monoclinic Ag2Al(110) surface (C2/c, #15), 8.2 Å film
functional: r2SCAN meta-GGA
remark: doubtful: a label or description may not fit the structure that was computed
density of states within about 0.2 eV of the Fermi level: 0.240 states/eV per atom

monoclinic RbLiZnO2 (C2/m, #12), sulfur dopant on an oxygen site (S_O) (3-fold site), 12.5% S
functional: HSE06 hybrid DFT
calculated widest gap near the Fermi level: 3.675 eV
calculated gap between filled and empty levels: 3.675 eV

trigonal Rh2Co3Ni(11-20) surface (P3m1, #156), 3.9 Å film
functional: r2SCAN meta-GGA
magnetic moment: 1.55 μB/atom

Li2CdSiS3Te (Cm)
functional: HSE12
calculated band gap: 3.02 eV

P-Ti3AlC, niobium dopant on an aluminum site (Nb_Al), 25% Nb
functional: r2SCAN meta-GGA
density of states within about 0.4 eV of the Fermi level: 0.658 states/eV per atom

tetragonal BaSr4Ca (P4/mmm, #123)
functional: BEEF-vdW
density of states within about 0.2 eV of the Fermi level: 1.334 states/eV per atom

triclinic Hg3Zn4Te7 (P1, #1), gallium dopant on a zinc site (Ga_Zn) (site 2 of 4), 1 in 8
functional: HSE06 hybrid DFT
calculated widest gap near the Fermi level: 0.673 eV
calculated gap between filled and empty levels: 0.000 eV

RbMnVCl6 (P312), (11-20) surface, 6.3 Å film
functional: r2SCAN meta-GGA
electron affinity: 5.13 eV

Pt6SnPb (P4/mmm)
functional: PET-OMAD-S (machine-learned potential)
volume: 16.5 Å³/atom

tetragonal TaSn2(101) surface (I4/mcm, #140), 4.3 Å film
functional: MS-PBEl
remark: doubtful: the cells may differ in a second way, such as a distortion that only some of them made, so their differences needn't come from the stated change
work function: 4.27 eV

monoclinic FeNiSb6 (C2/m, #12)
functional: r2SCAN meta-GGA
lattice constant a: 12.84 Å
lattice constant b: 9.100 Å
lattice constant c: 9.096 Å

orthorhombic MgPb2S3(100) surface (Immm, #71), 7.9 Å film
functional: HSE06 hybrid DFT
electron affinity: 2.75 eV

trigonal BaNiO2 (P3_121, #152)
functional: PBEsol+DMFT
largest lasting moment of a d shell in the paramagnet: 1.873 μB
largest instantaneous moment of a d shell: 1.911 μB

HfZrH4S4 (C2/m)
functional: PET-OMAD-S+D3(BJ) (machine-learned potential)
remark: doubtful: the cell and its end members may not have kept one structure
energy of mixing from HfH2S2 and ZrH2S2 in the C2/m structure: 0.370 meV/atom

monoclinic TaNb2Se6H3 (Cm, #8)
functional: PET-MAD-S 1.6+D3(BJ) (machine-learned potential)
shear modulus (Hill average): 29.92 GPa
Young's modulus (Hill average): 74.71 GPa
highest zone-centre vibration of the computed cell: 1376 cm⁻¹
energy of mixing from TaSe2H and NbSe2H in the R3m structure: 0.822 meV/atom
Poisson's ratio (Hill average): 0.249

triclinic Mg3ZnGa4 (P-1, #2), neutral gallium-on-magnesium antisite defect (Ga_Mg) (12-fold site), 32-atom cell
functional: HSE06 hybrid DFT
density of states within about 0.4 eV of the Fermi level: 0.302 states/eV per atom